DFT results

formula & case & theory & remark & segregation energy from layer 9 to the surface layer, negative if favorable [eV] & E_seg, 9th → 2nd layer (negative if favorable) [eV] & E_seg, 9th → 3rd layer, between dimer rows (negative if favorable) [eV] & segregation energy from the ninth to the third atomic layer (under a dimer row), negative if favourable [eV] & ΔE_seg (L9 → L4, trough site between dimer rows), <0 favourable [eV] & layer-9-to-layer-4 segregation energy, beneath-dimer-row position, negative values favour segregation [eV] \\
\hline
clean Si(001)-2×1 & neutral Pb atom on Si's site, 2.36 nm² cell & rev-vdW-DF2//r²SCAN+rVV10 & r2SCAN+rVV10 missed its lab check & -1.83 & -0.59 & -0.43 & -0.28 & -0.32 & 0.05 \\